Calculated properties

When Hf2MnCo (space group P4/mmm) (P4/mmm order with 33% unlike pairs) is calculated with RPBE, the DOS near EF (about ±0.4 eV) is 0.680 states/eV per atom. When PdNiSi2 (space group Pmm2) is calculated with DFT (r2SCAN), the DOS near EF (about ±0.4 eV) is 0.262 states/eV per atom. When AlB7N6As2 (space group Pm) (on the lattice of AlB7N6P2) is calculated with PBE+D3(BJ), the DOS near EF (about ±0.4 eV) is 0.118 states/eV per atom. When Hf3NbS8 (space group P2/m) (uniaxial [010] strain of +1.5%) is calculated with r2SCAN+D3(BJ) (remark: doubtful), the DOS near EF (about ±0.4 eV) is 0.246 states/eV per atom. When Mn2CoNiP2 (space group P2_1/m) (strained +4.5% in shear between [001] and [010]) is calculated with DFT-PBEsol, the DOS near EF (about ±0.4 eV) is 0.589 states/eV per atom, the spin polarisation in the vicinity of the Fermi level is -39.26 %, the largest on-site spin moment is 2.360 μB, the energy relative to the unstrained structure is 7.923 meV per atom and the τ_shear is 5.175 GPa. We ran DFT-PBEsol on La4Mn3FeSi4 (space group I-42m) and found that its DOS near EF (about ±0.4 eV) is 0.959 states/eV per atom, its spin polarisation in the vicinity of the Fermi level is -40.38 % and its largest on-site spin moment is 1.714 μB. We ran DFT-PBEsol on RuCo2NiSi8 (space group R3m) (under 2.5 GPa pressure) and found that its DOS near EF (about ±0.4 eV) is 0.310 states/eV per atom. We ran rev-vdW-DF2 on CrS2 (space group Fd-3m) (started as Fd-3m) and found that its DOS near EF (about ±0.4 eV) is 0.690 states/eV per atom, its spin polarisation in the vicinity of the Fermi level is 79.14 %, its largest on-site spin moment is 2.266 μB and its relative energy (octahedral 1T polymorph taken as zero) is 28.07 meV per atom. When PdAu (space group I4/mmm) is calculated with DFT-PBE (remark: doubtful: the average over energy may be far from the value at the Fermi level itself, and can even change the other way), the DOS near EF (about ±0.4 eV) is 0.758 states/eV per atom. We ran LDA (VWN) on TaNbW2S4Se4 (space group P-6m2) and found that its DOS near EF (about ±0.4 eV) is 0.405 states/eV per atom. We ran DFT-PBEsol on CSi3 (space group Pm) and found that its DOS near EF (about ±0.4 eV) is 0.193 states/eV per atom. We ran r2SCAN+rVV10 on Ta2NbC3 (space group C2/m) (chemically ordered, C2/m) and found that its DOS near EF (about ±0.4 eV) is 0.315 states/eV per atom.